CuAu-ordered GaSb0.5As0.5, temperature: 300 K
functional: r²SCAN+rVV10
lattice thermal conductivity: 27 W/m-K
κ_L (isotopically pure): 28 W/m-K
κ_L at 100 nm grain size: 11 W/m-K
thermal diffusivity α (lattice only): 18 mm²/s
isochoric volumetric heat capacity: 1.54 MJ/(m³ K)
heat-capacity-weighted mean anharmonic linewidth relative to frequency (%): 0.58

barium tetragermanate (BaGe4O9) (P321, trigonal), temperature: 300 K
functional: r2SCAN
median phonon mean free path for heat conduction: 27 nm
κ-weighted median phonon speed: 2.3 km s⁻¹
median relaxation time τ of the heat carriers: 8.7 ps

magnesium aluminate (MgAl2O4) (P3m1, trigonal), temperature: 300 K
functional: r2SCAN
phonon frequency below which 50% of the heat is carried for a grain size of 100 nm: 142 cm^-1
phonon frequency below which 90% of the heat is carried for a grain size of 100 nm: 278 cm^-1

MgSb4Se7 (C2/m, monoclinic)
functional: r²SCAN+rVV10
remark: has imaginary modes; without LO-TO splitting
highest phonon wavenumber at q = 0 (without LO–TO splitting): 291 cm^-1

TeSe (P1, triclinic), temperature: 600 K
functional: r²SCAN+rVV10
median speed of heat-carrying phonons along the lowest-κ direction: 0.93 km s⁻¹
median relaxation time of heat-carrying phonons along the lowest-κ direction: 4.8 ps

DySI (Pmmn, orthorhombic), temperature: 600 K
functional: r²SCAN+rVV10
median phonon mean free path for heat conduction: 4.2 nm
κ-weighted median phonon speed: 1.6 km s⁻¹
median relaxation time τ of the heat carriers: 3.1 ps

Bi8Te3 (R-3m, rhombohedral)
functional: r²SCAN+rVV10
average on-site force constant of Bi: 78 N/m
average on-site force constant of Te: 62 N/m

gadolinium fluoride (GdF3) (Pnma, orthorhombic)
functional: r2SCAN
maximum phonon frequency: 495 cm^-1
average phonon frequency ⟨ω⟩: 254 cm^-1
Debye temperature from the first moment of the phonon density of states: 487 K
widest phononic band gap: 0 cm^-1
zero-point energy (ZPE): 47.2 meV/atom
mass-specific isochoric heat capacity at 298 K: 0.405 J/g·K

bismuth scandate (BiScO3) (C2/c, monoclinic), temperature: 300 K
functional: r2SCAN
a-axis phonon thermal conductivity κ_ph: 2.7 W/m-K
κ_L along b: 2.2 W/m-K
κ_L along c: 2.3 W/m-K

MgRuO4 (P2/c)
functional: r2SCAN
Mg root mean square displacement (1D RMSD) at 298 K: 0.076 Å
Ru root mean square displacement (1D RMSD) at 298 K: 0.058 Å
O root mean square displacement (1D RMSD) at 298 K: 0.078 Å

CdCu2SiSe4 (Pmn2_1, orthorhombic)
functional: r2SCAN
remark: signs depend on the cell's orientation
electronic contribution to the Pockels coefficient r33: 1.82 pm/V
electronic contribution to the Pockels coefficient r23: -0.59 pm/V
electronic contribution to the Pockels coefficient r42: -0.57 pm/V
electronic contribution to the Pockels coefficient r13: -0.62 pm/V
electronic contribution to the Pockels coefficient r51: -0.59 pm/V

NiTmSb (F-43m, cubic)
functional: r2SCAN
maximum phonon frequency: 198 cm^-1
highest long-wavelength LO phonon frequency ω_LO: 197 cm^-1
average phonon frequency ⟨ω⟩: 142 cm^-1
Debye temperature from the first moment of the phonon density of states: 273 K
widest phononic band gap: 0 cm^-1
zero-point energy (ZPE): 26.4 meV/atom